Calculated properties

| compound | symmetry | case | theory | remark | result |
|---|---|---|---|---|---|
| α-cristobalite SiO2(101) surface with 4.9 single silanol groups per nm² | - | gain peak (mostly the rock of CH3 bonded to O) in the infrared difference spectrum (after less before, reacting groups only, field normal to the surface, 20 cm-1 line width) of the step O-H* + Si(nPr)(OMe)3 → O-Si(OMe)3* + C3H8, cell area 1.6 nm² | r2SCAN+rVV10 | such values missed their lab check in r2SCAN+rVV10; the product may have lower forms | harmonic frequency ω 1207 cm⁻¹ |
| OH/Si(111) at 1 ML coverage (one OH atop each surface Si) | - | band of the Si-O stretch of OH bonded to Si (the higher in wavenumber of 2 such; one mode per cell) at the reacting site before the step O-H* + HfCl4 → O-HfCl3* + HCl, cell area 1.2 nm² | r2SCAN+rVV10 | an idealized termination | harmonic frequency ω 853 cm⁻¹; vibrational wavenumber in the harmonic approximation with hydrogen exchanged for deuterium 851 cm⁻¹ |
| zinc-blende GaAs | F-43m | C on As's site next to a vacancy of As, charge 0, C1 symmetry, local vibrational mode: the 2nd highest of 3 | HSE06 at r2SCAN's lattice | - | harmonic vibrational frequency (64-site supercell, single k-point) 579 cm⁻¹ |
| Ru(0001), with a quarter layer of O in hcp hollows (2×2) | - | band of the C-H stretch of CH3 bonded to three Ru (the higher in wavenumber of 2 such; one mode per cell) at the reacting site after the step AlMe3 → AlMe2* + Me*, 1.0 nm² cell | PBEsol | such values missed their lab check in r2SCAN+rVV10; the product may have lower forms | harmonic frequency ω 2899 cm⁻¹ |
| 4H-SiC | P63mc | Si on C's site next to Si on C's site, 4H polytype, charge 0, Cs symmetry, local vibrational mode: the 2nd highest of 5, mainly a stretch of Si-Si, in a phonon gap | r2SCAN | its lab check passed, but had no case like this | harmonic frequency ω 682 cm⁻¹; harmonic frequency with the defect's ²⁸Si replaced by ³⁰Si 675 cm⁻¹; harmonic vibrational frequency ω after ²⁸Si-to-³⁰Si isotopic substitution of a nearby Si atom 672 cm⁻¹ |
| wurtzite gallium nitride | - | Li_i defect, charge +1, C3v symmetry, local vibrational mode: the 2nd highest of 2, in a phonon gap | HSE06 at r2SCAN's lattice | its lab check passed, but had no case like this | harmonic frequency ω 489 cm⁻¹ |
| amorphous Si3N4 with surface NH2 (4.3 nm⁻²) and NH (4.3 nm⁻²) | - | band of the symmetric N-H stretch of hydrogen-bonded NH2 bonded to Si (one mode per cell) at the reacting site after the step N-H* + Hf(NMe2)4 → N-Hf(NMe2)3* + HNMe2, cell area 1.2 nm² | PBEsol | such values missed their lab check in r2SCAN+rVV10; one small patch, and a learned potential made the glass; the product may have lower forms | harmonic frequency ω 3411 cm⁻¹ |
| amorphous InGaZnO4 surface model (OH coverage = 6.9 nm⁻²) | - | band of the Ga-C stretch of CH3 bonded to Ga (one mode per cell) at the reacting site after the step O-GaMe2* + H2O → O-GaMe(OH)* + CH4 (earlier: GaMe3 binds at O-H and loses Me as CH4), cell area 1.2 nm² | PBEsol | such values missed their lab check in r2SCAN+rVV10; one small patch, and a learned potential made the glass; the product may have lower forms | harmonic frequency ω 586 cm⁻¹ |
| hydroxylated monoclinic HfO2(001), with 7.6 bridging OH per nm² | - | band of the O-H stretch of OH bonded to two Hf (one mode per cell) at the reacting site before the step O-H* + O-HfCl3* → (O)2HfCl2* + HCl (earlier: HfCl4 binds at O-H and loses Cl as HCl; one surface proton had also moved), 1.1 nm² cell | rev-vdW-DF2 | such values missed their lab check in r2SCAN+rVV10 | harmonic frequency ω 3699 cm⁻¹ |
| OH/H-terminated AlN(10-10) (one OH on each surface Al, one H on each surface N) | - | gain peak (mostly the C-H stretch of CH3 bonded to N; the lower in wavenumber of 2 such) in the infrared difference spectrum (after less before, reacting groups only, field normal to the surface, 20 cm-1 line width) of the step O-H* + Hf(NMe2)4 → O-Hf(NMe2)3* + HNMe2, cell area 0.9 nm² | r2SCAN+rVV10 | noisy force constants; the product may have lower forms | harmonic frequency ω 2950 cm⁻¹ |
| adsorbate-free Mo(110) | - | band of the rock of CH3 bonded to C (mixed with the C-C stretch of CH3 bonded to C; wag of CH2 bonded to C and three Mo; the 3rd highest in wavenumber of 5 such; one mode per cell) at the reacting site after the step ZnEt2 → ZnEt* + Et*, cell area 1.1 nm² | r2SCAN+rVV10 | such values missed their lab check in r2SCAN+rVV10; the product may have lower forms | harmonic frequency ω 1046 cm⁻¹; vibrational wavenumber in the harmonic approximation with hydrogen exchanged for deuterium 765 cm⁻¹ |
| alpha-quartz GeO2 | P3121 | Al on Ge's site next to P on Ge's site, charge 0, C1 symmetry, local vibrational mode: the 3rd highest of 12, mainly a stretch of O-P | RPBE at r2SCAN's lattice | its lab check passed, but had no case like this | harmonic frequency ω 994 cm⁻¹ |